IrO$_2$/GaN(10-10) Schottky junction by r2SCAN => energy per unit interface area 0.40 J/m2
Er$_5$Si$_3$/Ge(001) Schottky junction by r2SCAN => energy per unit interface area -0.60 J/m2
Ni$_3$Si/Si(110) Schottky junction, with interfacial Pt by r2SCAN => energy per unit interface area 0.09 J/m2
Rh2Si on InAlP2(001) by r2SCAN => energy per unit interface area 0.94 J/m2
ZrNi$_2$Si$_2$/AlGaN$_2$(000-1) Schottky junction by r2SCAN => energy per unit interface area 0.44 J/m2
TiPdGe/SiGe(110) Schottky junction by r2SCAN => energy per unit interface area 0.89 J/m2
Pt$_3$Zn/diamond(001) Schottky junction by r2SCAN => energy per unit interface area 4.41 J/m2
HfSi2 on AlN(0001) by r2SCAN => energy per unit interface area 1.89 J/m2